Q: What does B3LYP give for monoclinic InGa3AlP4As in Cm, No. 8 (remark: doubtful: it includes the strain energy of another functional's geometry)?
A: The energy of mixing from Ga4AlP4As and In4AlP4As in the Cm structure is 9.972 meV/atom.

Task: estimate the LDA result for monoclinic In2Ga2AlP4As in Cm, No. 8 (remark: doubtful: it includes the strain energy of another functional's geometry).
Answer: energy of mixing from Ga4AlP4As and In4AlP4As in the Cm structure 10.72 meV/atom